Calculated properties

## YSbO3 (space group R3m)
mBJ results
hole mass (harmonic mean over directions): 2.708 m_e

## PtCo2Te6 (space group P-31m), (11-20) facet, 13.4-Å-thick slab
DFT-PBEsol results
density of states within about 0.2 eV of the Fermi level: 0.607 states/eV per atom

## Zn5Cd2S6Te (space group R3m), neutral H in an interstitial position, 42-atom simulation cell
DFT-HSE06 results
remark: doubtful: the run may have ended in a false, metastable or unconverged electronic or spin state
calculated widest gap near the Fermi level: 0.404 eV

## Li2YO6I (space group R-3), (11-20) surface, 7.7 Å film
HISS results
ionization energy: 7.90 eV

## Lu2Si2O7 (lutetium pyrosilicate) (space group P2_1/c), (010) facet, 15.9-Å-thick slab
DFT-PBEsol results
ionization energy: 6.79 eV

## Al3CuNi (space group R3m), (11-20) facet, 4.2-Å-thick slab
mBEEF results
work function: 4.58 eV

## Sc9In3N2 (space group P-3m1), Pb substituting for In (site 2 of 2), 1 in 6
BEEF-vdW results
substitution energy: 0.27 eV

## InGaAlN2P (space group C2)
DFT-r2SCAN results
formation energy: -0.47 eV per atom